Computed values

Task: estimate the r²SCAN result for interstitial F at the NiAl(110)/Ru(0001) coincidence interface (most stable solute site, one solute atom every 0.93 nm², 8:15 match of surface cells, rotated 30°, Ru strained -0.2% and -2.2% in-plane) (remark: an idealized interface, with no sites tried inside the Ru).
Answer: closest F-Al separation at the solute atom 1.83 Å, closest F-Ni separation at the solute atom 1.99 Å, Bader partial charge of the F impurity atom -1.00 e and Voronoi cell volume of the F solute 10.0 Å^3

Q: What does r²SCAN give for an interstitial F at the Σ5 symmetric tilt grain boundary (310)[001] in Al3Sc with the L12 (Cu3Au) structure (lowest-energy site, one solute atom per 1.06 nm²)?
A: The closest F-Al separation at the solute atom is 1.88 Å, the closest F-Sc separation at the solute atom is 2.13 Å and the Voronoi cell volume of the F solute is 14.7 Å^3.

Q: What does r2SCAN+rVV10 give for interstitial F at the coincidence interface of Al-terminated θ-CuAl2(001) with two sheets of graphene (most stable site, one solute atom per 1.08 nm², matched at 3:20 surface cells, rotated by 15°, graphene strained by 3.5% and -0.4%) (remark: an idealized interface, with no sites tried inside the graphene)?
A: The closest F-Al separation at the solute atom is 1.82 Å and the Voronoi cell volume of the F solute is 15.9 Å^3.

Task: estimate the r²SCAN result for RuAl(110)/TiN(111) CSL heterointerface (N-terminated TiN) with interstitial F (most stable site, solute coverage 1 atom per 1.64 nm², 13:21 coincidence cell, 11.3° rotation, TiN strained 1.7% and -1.2%) (remark: an idealized interface, with no sites tried inside the TiN; a lower, rearranged form isn't counted).
Answer: closest F-Al separation at the solute atom 1.88 Å, closest F-Ru separation at the solute atom 2.04 Å, closest F-N separation at the solute atom 2.54 Å, Bader partial charge of the F impurity atom -0.93 e and Voronoi cell volume of the F solute 10.3 Å^3